Computed values

## Fr2NaNiF6 [I4/mmm]
r2SCAN+U results
volume: 17.1 Å³/atom

## Mn2RhAu6 [C2/m]
r2SCAN results
volume: 16.6 Å³/atom

## La2RhSe [Cmcm]
r2SCAN+rVV10 results
volume: 26.2 Å³/atom

## MgPdInSn [P3m1]
r2SCAN results
volume: 23.0 Å³/atom